Computed values

[PBEsol on HSE06 geometries] m-hafnium dioxide, lanthanum–silicon defect pair (La(Hf)–Si(Hf)), charge 0, spin 1/2, about C1 symmetry, nucleus: O with 1 Si at 1.74 Å, 1 Hf at 2.26 Å and 1 La at 2.60 Å, 2.1 Å from the atom with the most spin (remark: a lower, rearranged state exists): isotropic ¹⁷O hyperfine constant A_iso = -53.2 MHz, ¹⁷O anisotropic HFCC A_aniso (A∥ = A_iso + 2A_aniso) = -63.0 MHz, nuclear quadrupole coupling constant of ¹⁷O = 6.62 MHz, atomic spin population (Voronoi partitioning) = 0.395 electrons